| compound | case | method | remark | result |
|---|---|---|---|---|
| W(CO)₆ adsorbed on an α-cristobalite SiO₂(101) slab carrying 4.9 Si-CH₃ per nm² | non-dissociative adsorption, θ = 0.61 nm⁻² | HSE06-D3//r2SCAN+rVV10 | not checked against measurements | energy of adsorption, negative when adsorption is favorable -0.44 eV |
| SiH3F adsorbed on Ni/Si-terminated NiSi(010) (axes b < a < c) | - | optB88-vdW//rev-vdW-DF2 | the same calculation in rev-vdW-DF2 missed its lab check | E_ad (negative = bound) -0.78 eV; ΔE_f (vs. HF(g), SiH₄(g), H₂(g)) -1.95 eV |